Calculated properties

interstitial H in amorphous InGaZnO4 of low density (4.75 g/cm³), 168-atom sample no. 2
functional: HSE06 (relaxed in HSE06) + transition-state theory with r2SCAN prefactors
remark: a learned potential made the glass; the activation energy is too high, to judge by measurements
activation energy for defect diffusion (charge +1, 100–400 °C): 1.65 eV
log10 D0 (cm²/s), q = +1, 100–400 °C: -1.3

reaction Mo(N(CH3)2)* + H* → Mo* + HN(CH3)2* on Mo(111)
functional: harmonic transition-state theory on RPBE//rev-vdW-DF2
remark: a lower minimum lies just before the saddle
log10 of the forward rate coefficient in s⁻¹ per surface site at 200 °C, for unit coverages of the reactants: -2.8
log10 of the forward rate coefficient in s⁻¹ per surface site at 300 °C, for unit coverages of the reactants: 0.1
log10 of the forward rate coefficient in s⁻¹ per surface site at 400 °C, for unit coverages of the reactants: 2.2

MgIr₃Si₇ in No. 167, r2SCAN-relaxed structure
functional: r2SCAN + SOC
vF (Fermi-surface average): 4.00 ×10⁵ m/s

Ni₃Al in No. 221, Fᵢ diffusion, at the top of the highest barrier on the 3D diffusion pathway, 2 Al and 4 Ni neighboring F
functional: DFT (r2SCAN)
remark: run without spin, though r2SCAN would give the crystal moments; rough, from a coarse k-mesh
relaxation volume ΔV_rel: 12.7 Å³